Simulation summary

We ran r2SCAN shifted to the HSE06 gap on Mg₃Eu₄H₁₄ (P6̄2m, #189) and found that its calculated blueshift of the absorption onset from the bandgap is 0.00 eV, its photon energy hν at the 10 per micron onset of direct absorption is 2.25 eV, its α_dir(589 nm) is 0.00 per μm and its maximum theoretical PV efficiency for a 0.5-micrometer-thick absorber (direct absorption only) is 18.5 %.

We ran r2SCAN shifted to the HSE06 gap on AuBiOTe (P4/nmm, #129) and found that its calculated blueshift of the absorption onset from the bandgap is 0.38 eV, its photon energy hν at the 10 per micron onset of direct absorption is 1.26 eV, its α_dir(589 nm) is 26 per μm and its maximum theoretical PV efficiency for a 0.5-micrometer-thick absorber (direct absorption only) is 11.9 %.

When Cu₂RbP₂S₆ (P1̄, #2) is calculated with r2SCAN+rVV10 shifted to the HSE06 gap, the calculated blueshift of the absorption onset from the bandgap is 0.08 eV, the photon energy hν at the 10 per micron onset of direct absorption is 0.63 eV, the α_dir(589 nm) is 1.5 per μm and the maximum theoretical PV efficiency for a 0.5-micrometer-thick absorber (direct absorption only) is 14.5 %.

We ran r2SCAN+rVV10 shifted to the HSE06 gap on PtSr₂Br₈ (C2/m, #12) and found that its calculated blueshift of the absorption onset from the bandgap is 0.24 eV, its photon energy hν at the 10 per micron onset of direct absorption is 2.72 eV, its α_dir(589 nm) is 0.00 per μm and its maximum theoretical PV efficiency for a 0.5-micrometer-thick absorber (direct absorption only) is 12.6 %.

We ran r2SCAN+rVV10 shifted to the HSE06 gap on BiDyTl₂S₄ (P2/m, #10) (remark: 4f levels left out) and found that its calculated blueshift of the absorption onset from the bandgap is 0.64 eV, its photon energy hν at the 10 per micron onset of direct absorption is 2.65 eV, its α_dir(589 nm) is 2.7 per μm and its maximum theoretical PV efficiency for a 0.5-micrometer-thick absorber (direct absorption only) is 15.4 %.

We ran r2SCAN+rVV10 shifted to the HSE06 gap on InTl₄SbCl₁₂ (P4/mmm, #123) and found that its calculated blueshift of the absorption onset from the bandgap is 0.22 eV, its photon energy hν at the 10 per micron onset of direct absorption is 5.64 eV, its α_dir(589 nm) is 0.00 per μm and its maximum theoretical PV efficiency for a 0.5-micrometer-thick absorber (direct absorption only) is 11.1 %.

When URb₂O₂Se₂ (C2/m, #12) is calculated with r2SCAN+rVV10 shifted to the HSE06 gap, the calculated blueshift of the absorption onset from the bandgap is 0.09 eV, the photon energy hν at the 10 per micron onset of direct absorption is 2.49 eV, the α_dir(589 nm) is 0.00 per μm and the maximum theoretical PV efficiency for a 0.5-micrometer-thick absorber (direct absorption only) is 14.3 %.

When chalcopyrite CuGaTe2 (I-42d) is calculated with r2SCAN+rVV10 shifted to the HSE06 gap, the calculated blueshift of the absorption onset from the bandgap is 0.07 eV, the photon energy hν at the 10 per micron onset of direct absorption is 2.17 eV, the α_dir(589 nm) is 7.5 per μm and the maximum theoretical PV efficiency for a 0.5-micrometer-thick absorber (direct absorption only) is 30.7 %.

We ran r2SCAN shifted to the HSE06 gap on Bi₃Ag₂LiS₆ (C2/m, #12) and found that its calculated blueshift of the absorption onset from the bandgap is 0.68 eV, its photon energy hν at the 10 per micron onset of direct absorption is 2.34 eV, its α_dir(589 nm) is 2.3 per μm and its maximum theoretical PV efficiency for a 0.5-micrometer-thick absorber (direct absorption only) is 13.5 %.

We ran r2SCAN+rVV10 shifted to the HSE06 gap on AuRb₅Sb₂ (R3̄m, #166) and found that its calculated blueshift of the absorption onset from the bandgap is 0.53 eV, its photon energy hν at the 10 per micron onset of direct absorption is 2.20 eV, its α_dir(589 nm) is 2.0 per μm and its maximum theoretical PV efficiency for a 0.5-micrometer-thick absorber (direct absorption only) is 17.4 %.

When PdCs₃O₂ (Pnnm, #58) is calculated with r2SCAN+rVV10 shifted to the HSE06 gap, the calculated blueshift of the absorption onset from the bandgap is 0.11 eV, the photon energy hν at the 10 per micron onset of direct absorption is 1.85 eV, the α_dir(589 nm) is 0.39 per μm and the maximum theoretical PV efficiency for a 0.5-micrometer-thick absorber (direct absorption only) is 12.0 %.

When Sn₃Mn₃Te₂O₁₆ (Cm, #8) is calculated with r2SCAN+U shifted to the HSE06 gap, the calculated blueshift of the absorption onset from the bandgap is 0.04 eV, the photon energy hν at the 10 per micron onset of direct absorption is 3.75 eV, the α_dir(589 nm) is 2.0 per μm and the maximum theoretical PV efficiency for a 0.5-micrometer-thick absorber (direct absorption only) is 24.9 %.